Computed values

* Ca2Ti2S5O (space group Fmm2, No. 42): hybrid DFT (HSE06) (remark: doubtful: the cell and its end members may not have kept one structure) mixing energy relative to CaTiO3 and CaTiS3 in the I4/mcm structure 53.71 meV atom⁻¹